Calculated properties

ordered Ni3Sb0.5As0.5 (No. 123) by DFT (r2SCAN) → Ni 3d contribution to N(E_F) in states per eV per Ni atom 0.95, Sb 5s contribution to N(E_F) in states per eV per Sb atom 0.042, Sb 5p contribution to N(E_F) in states per eV per Sb atom 0.45, As 4s contribution to N(E_F) in states per eV per As atom 0.045, As 4p contribution to N(E_F) in states per eV per As atom 0.55
intermetallic Sc6PdBi2 (No. 189) by DFT (r2SCAN) → Sc 3d contribution to N(E_F) in states per eV per Sc atom 0.89, Pd 4d contribution to N(E_F) in states per eV per Pd atom 0.12, Bi 6s contribution to N(E_F) in states per eV per Bi atom 0.010, Bi 6p contribution to N(E_F) in states per eV per Bi atom 0.060
intermetallic Sc4Ir3Ag (No. 166) by DFT (r2SCAN) → Sc 3d contribution to N(E_F) in states per eV per Sc atom 0.50, Ir 5d contribution to N(E_F) in states per eV per Ir atom 0.25, Ag 4d contribution to N(E_F) in states per eV per Ag atom 0.14
calcium antimonide Ca2Sb (No. 129) by r2SCAN+rVV10 → Ca 3d contribution to N(E_F) in states per eV per Ca atom 0.12, Sb 5s contribution to N(E_F) in states per eV per Sb atom 0.005, Sb 5p contribution to N(E_F) in states per eV per Sb atom 0.049
sodium manganese vanadium selenide Na2Mn2VSe6 (No. 12) by DFT (r2SCAN) → Mn 3d contribution to N(E_F) in states per eV per Mn atom 0.064, V 3d contribution to N(E_F) in states per eV per V atom 0.76, Se 4p contribution to N(E_F) in states per eV per Se atom 0.14
intermetallic Hf3RuZn2 (No. 123) by DFT (r2SCAN) → Hf 5d contribution to N(E_F) in states per eV per Hf atom 0.31, Ru 4d contribution to N(E_F) in states per eV per Ru atom 0.14, Zn 3d contribution to N(E_F) in states per eV per Zn atom 0.006
Pd4Cu3As (I4/mmm) by DFT (r2SCAN) → Pd 4d contribution to N(E_F) in states per eV per Pd atom 0.28, Cu 3d contribution to N(E_F) in states per eV per Cu atom 0.14, As 4s contribution to N(E_F) in states per eV per As atom 0.13, As 4p contribution to N(E_F) in states per eV per As atom 0.52
intermetallic Y5ScIn4 (No. 123) by DFT (r2SCAN) → Y 4d contribution to N(E_F) in states per eV per Y atom 0.60, Sc 3d contribution to N(E_F) in states per eV per Sc atom 0.72, In 5s contribution to N(E_F) in states per eV per In atom 0.030, In 5p contribution to N(E_F) in states per eV per In atom 0.20
intermetallic VMo2Rh3 (No. 65) by DFT (r2SCAN) → V 3d contribution to N(E_F) in states per eV per V atom 0.98, Mo 4d contribution to N(E_F) in states per eV per Mo atom 0.67, Rh 4d contribution to N(E_F) in states per eV per Rh atom 0.35
intermetallic Nb2Ru3Al (No. 65) by DFT (r2SCAN) → Nb 4d contribution to N(E_F) in states per eV per Nb atom 0.78, Ru 4d contribution to N(E_F) in states per eV per Ru atom 0.44, Al 3p contribution to N(E_F) in states per eV per Al atom 0.036
intermetallic Au9Sn (No. 12) by DFT (r2SCAN) → Au 5d contribution to N(E_F) in states per eV per Au atom 0.089, Sn 5s contribution to N(E_F) in states per eV per Sn atom 0.11, Sn 5p contribution to N(E_F) in states per eV per Sn atom 0.46
ordered Ni3In0.5Al0.5 (No. 123) by DFT (r2SCAN) → Ni 3d contribution to N(E_F) in states per eV per Ni atom 0.60, In 5s contribution to N(E_F) in states per eV per In atom 0.12, In 5p contribution to N(E_F) in states per eV per In atom 0.14, Al 3p contribution to N(E_F) in states per eV per Al atom 0.13
titanium manganese silicide Ti3Mn2Si3 (No. 63) by DFT (r2SCAN) → Ti 3d contribution to N(E_F) in states per eV per Ti atom 0.99, Mn 3d contribution to N(E_F) in states per eV per Mn atom 0.88, Si 3p contribution to N(E_F) in states per eV per Si atom 0.14
lanthanum gold silicide La2Au2Si3 (No. 63) by DFT (r2SCAN) → La 5d contribution to N(E_F) in states per eV per La atom 0.34, La 4f contribution to N(E_F) in states per eV per La atom 0.080, Au 5d contribution to N(E_F) in states per eV per Au atom 0.071, Si 3p contribution to N(E_F) in states per eV per Si atom 0.16
NiAl2Si (P-3m1) by DFT (r2SCAN) → Ni 3d contribution to N(E_F) in states per eV per Ni atom 0.21, Al 3p contribution to N(E_F) in states per eV per Al atom 0.18, Si 3p contribution to N(E_F) in states per eV per Si atom 0.20
Zr4Mn3Ir (P2/m) by DFT (r2SCAN) → Zr 4d contribution to N(E_F) in states per eV per Zr atom 0.77, Mn 3d contribution to N(E_F) in states per eV per Mn atom 0.47, Ir 5d contribution to N(E_F) in states per eV per Ir atom 0.37